Calculations on C on O's site next to Mg on Zr's site in monoclinic ZrO2 (space group P21/c) (charge +1, spin 1/2, on the O site with 3 Zr at a mean 2.09 Å, about C1 symmetry, nucleus: Zr with 7 O at 2.10 to 2.20 Å, 3.36 Å from the atom with the most spin) with PBEsol on HSE06 geometries (remark: this charge is never the stable one; the isotropic part is numerically unsure by about 3 MHz; the isotropic part lacks core polarization) yield an isotropic ⁹¹Zr HFCC of -9.88 MHz. Calculations on a missing Zr atom complexed with a P-on-Si substitution in zircon (ZrSiO4) (charge 0, spin 1/2, about C1 symmetry, nucleus: Zr with 8 O at 2.12 to 2.28 Å, 4.22 Å from the atom with the most spin) with DD-PBE0 on HSE06 geometries (remark: this charge is never the stable one; the isotropic part is numerically unsure by about 3 MHz; the isotropic part lacks core polarization) yield an isotropic ⁹¹Zr HFCC of 0.76 MHz. Calculations on Mg on Hf's site next to W on Hf's site in HfZrO4 (space group Pc) (polar orthorhombic phase, Hf and Zr in alternate (001) planes, charge -2, spin 1, about C1 symmetry, nucleus: Zr with 7 O at 2.07 to 2.31 Å, 3.4 Å from the atom with the most spin) with PBEsol on HSE06 geometries (remark: hardly checked against measurements for such a metal; the isotropic part is numerically unsure by about 3 MHz; the isotropic part lacks core polarization) yield an isotropic ⁹¹Zr HFCC of -6.32 MHz.